Computed values

orthorhombic Ag2SiSeTe2 (space group Cmc21); r2SCAN; atomic volume: 28.4 Å^3/atom
HfVPd3Te10 (space group P1); r2SCAN; density of states within about 0.4 eV of the Fermi energy: 0.433 states/eV per atom; spin polarization near the Fermi level: 12.37 %; maximum local spin moment: 1.519 Bohr magnetons
ScPb2BiO6 (space group P21/c), (010) surface, 11.7 Å film; r2SCAN; calculated band gap: 1.39 eV
Co5Al6 (space group C2/m), Ga substituting for Al (12-fold site), 1 in 18; PBEsol; density of states within about 0.4 eV of the Fermi energy: 0.462 states/eV per atom
orthorhombic Bi2SSe2 (010) surface (space group Pnma), 4.1 Å film; r²SCAN+D3(BJ)-ATM; electron affinity (EA): 4.19 eV
monoclinic RuAsP (space group P2/m), Sb_As center, 1 in 8; LDA (remark: doubtful: it includes the strain energy of another functional's geometry); substitutional energy: 0.90 eV
triclinic TiN3Cl3 (space group P-1), O_Cl center (site 3 of 3), 16.7% O; LDA; cell spin magnetic moment: 0.997 Bohr magnetons; maximum local spin moment: 0.249 Bohr magnetons
rhombohedral Ti5Pt5Ge3Si2 (space group R3m); r²SCAN+D3(BJ) (remark: doubtful: it includes the strain energy of another functional's geometry); E_form: -1.00 eV per atom
monoclinic Ca5MgS6 (010) surface (space group C2/m), 5.9 Å film; HSE12s; calculated band gap: 2.44 eV
tetragonal Cd2Hg2ZnTe5 (100) surface (space group I-4m2), 9.1 Å film; HSEsol; calculated lowest direct bandgap: 1.574 eV
NiAs-type IrSn (space group P63/mmc), Bi substituting for Ir, 8.33% Bi; r2SCAN; a: 4.113 angstrom; lattice parameter c: 5.541 angstrom; average nearest-neighbor distance at the 8-coordinate dopant site: 2.961 angstrom; relative change in volume per atom: 4.567 %
triclinic AuSe6Br2 (space group P-1), Te_Br center, 1 in 6; PET-OMAD-S (machine-learned potential) (remark: doubtful: it includes the strain energy of another functional's geometry); substitutional energy: 0.63 eV